{"compound": "BaSrCuAs2", "space_group": "Cmc21", "system": "+3% shear strain between [001] and [010]", "method": "PET-MAD-S 1.6 (machine-learned potential)", "remark": "doubtful: it relaxed to a cell whose proportions differ from the given one's by over 8%; without LO-TO splitting", "highest phonon wavenumber at q = 0 (without LO–TO splitting) [cm-1]": 218}
{"compound": "ordered W0.5Mo0.5Si2", "space_group": "No. 123", "method": "r2SCAN+SOC", "enthalpy of formation [eV atom⁻¹]": -0.38}
{"compound": "Hf2WS3Se3", "space_group": "No. 156", "method": "optB88-vdW", "remark": "doubtful: it includes the strain energy of another functional's geometry", "enthalpy of formation [eV atom⁻¹]": -1.13}
{"compound": "Rh3CuGa2", "space_group": "No. 164", "method": "optB88-vdW+SOC", "average DOS within approximately ±0.2 eV of the Fermi level [states/eV per atom]": 0.501}
{"compound": "Fe2Co4NiPtB4", "space_group": "Amm2", "method": "HSE06", "volume [Å3/atom]": 9.6}
{"compound": "InLiSn", "space_group": "No. 216", "method": "HSEsol", "calculated band gap Eg [eV]": 0.00}
{"compound": "Cs2Mn4Se3S", "space_group": "No. 38", "method": "PBEsol", "remark": "not the ground state", "volume [Å3/atom]": 20.3}
{"compound": "CV2", "space_group": "No. 164", "system": "shear strain of +5.4% between the [0001] and [1-100] directions", "method": "LDA", "calculated band gap Eg [eV]": 0.00, "lab value": "unstrained VC0.5 (alloy, orthorhombic, Pbcn): band gap = 0 eV (a metal, no gap)"}